SrGe2 (R-3m, no. 166) was studied in PBEsol (remark: without LO-TO splitting), where its highest Γ-point phonon frequency equals 233 cm-1. HfZrN2 (C2/m, no. 12) was studied in PBEsol (remark: without LO-TO splitting), where its highest Γ-point phonon frequency equals 657 cm-1. Within PET-OMat-S (machine-learned potential), PdCuZnAl (F-43m, no. 216) (remark: without LO-TO splitting) is found to have a highest Γ-point phonon frequency of 252 cm-1. Within SevenNet-0 (machine-learned potential), YNbN2 (Pnma, no. 62) (remark: without LO-TO splitting) is found to have a highest Γ-point phonon frequency of 509 cm-1.